DFT results

The reaction La-O-H* + LaCp3 → La-O-La(C5H5)2* + CpH (next cycle's ligand exchange; following O-H* + LaCp3 → O-La(C5H5)2* + CpH and then O-La(C5H5)2* + H2O → O-La(C5H5)(OH)* + CpH and then O-La(C5H5)(OH)* + H2O → O-La(OH)2* + CpH; the grafted La is bonded to two O and two OH of the surface) on α-cristobalite SiO2(101) with 4.9 single silanols per nm² (1.63 nm² cell) was studied in r2SCAN+rVV10 (remark: not checked against measurements; the reference surface relaxed to a lower form; the starting fragment isn't quite the equation's), where its reactant adsorption energy (negative if bound) equals -1.72 eV, its ΔE from infinitely separated reactants to infinitely separated products equals -0.76 eV, its ΔE_rxn from separated reactants to products still adsorbed on the surface equals -1.30 eV and its gaseous product desorption energy equals 0.54 eV.